Simulation summary

Within r2SCAN+rVV10, KBeTiTe3 [#11] is found to have an E_f of -0.8 eV per atom. UNiGa5 [#123] was studied in DFT-r2SCAN, where its maximum integrated spin magnetization within an atomic sphere equals 2.15 μB. Within DFT-r2SCAN, BiMg2ScO6 [#146] is found to have an energy offset between the first and second valence bands of 0.00 eV. Within DFT-HSE06, vistepite (Mn4SnH2Si4B2O18) is found to have a calculated energy gap of 4.5 eV. PbEuF7 [#4] was studied in DFT-r2SCAN, where its Eu 4f PDOS per atom integrated over occupied states equals 6.1, its centre of gravity of the occupied Eu 4f states with respect to the top of the valence band equals -0.57 eV, its F 2p PDOS per atom integrated over occupied states equals 5.5 and its centre of gravity of the occupied F 2p states with respect to the top of the valence band equals -2.44 eV. Bi2CoSnO6 [P21/c] was studied in r2SCAN+U, where its d ln μ/d ln V of the magnetic moment μ equals 0.02 and its modulus of hydrostatic compression equals 154 GPa. Within DFT-r2SCAN, Au5As3 [#38] is found to have a DOS at EF with SOC of 0.29 per eV per atom. Within DFT-r2SCAN, Pt2AgGe4 [#12] is found to have a spectral reflectance R(λ) at 450 nm of 51 %, a spectral reflectance R(λ) at 550 nm of 57 %, a spectral reflectance R(λ) at 633 nm of 64 % and a spectral reflectance R(λ) at 650 nm of 64 %. TbBiNi2O6 [#146] was studied in r2SCAN+U, where its net magnetic moment excluding 4f moments equals 0.00 μB per formula unit. Within r2SCAN shifted to the HSE06 gap + SOC, AgPtAuF6 [#163] is found to have a calculated absorption onset energy minus bandgap of 0.40 eV, an energy at which direct absorption first reaches 10 per micrometre of 2.92 eV, a 589 nm absorption coefficient due to k-conserving transitions of 0.00 per μm and an ideal solar cell efficiency for a 0.5 μm thick absorber with direct absorption only of 6.7 %. Within DFT-r2SCAN, GdRhSi3 [#107] is found to have an elastic constant C11 of 198 GPa, an elastic constant C12 of 83.9 GPa, an elastic constant C13 of 92.6 GPa, an elastic constant C33 of 230 GPa, an elastic constant C44 of 68.3 GPa and an elastic constant C66 of 54.7 GPa. Within DFT-r2SCAN, Cu5Sn2S7 [#9] is found to have an E_f of -0.4 eV per atom. Within DFT-HSE06, Rb2LiMnBr6 [#164] is found to have a calculated bandgap Eg for a single spin orientation of 4.47 eV. BaMnO2Cl [Cmcm] was studied in r2SCAN+U, where its Cl-site Vzz equals 0.97 ×10²¹ V/m², its asymmetry parameter of the electric field gradient at Cl equals 0.06, its size of the Cl NMR quadrupolar coupling CQ equals 1.92 MHz and its highest pure quadrupole resonance frequency of chlorine equals 0.960 MHz. Within DFT-r2SCAN, Co3Ge2 [Cmcm] is found to have a Co 3d PDOS per atom integrated over occupied states of 7.9, a centre of gravity of the occupied Co 3d states with respect to the Fermi energy of -1.82 eV, a Ge 4s PDOS per atom integrated over occupied states of 1.5, a centre of gravity of the occupied Ge 4s states with respect to the Fermi energy of -9.29 eV, a Ge 4p PDOS per atom integrated over occupied states of 3.0 and a centre of gravity of the occupied Ge 4p states with respect to the Fermi energy of -3.93 eV. Within r2SCAN+U, Ca2NiPaO6 [C2/m] is found to have a nearest-neighbour Ni–O distance of 1.89 Å, a nearest-neighbour Pa–O distance of 2.09 Å and a nearest-neighbour Ca–O distance of 2.34 Å.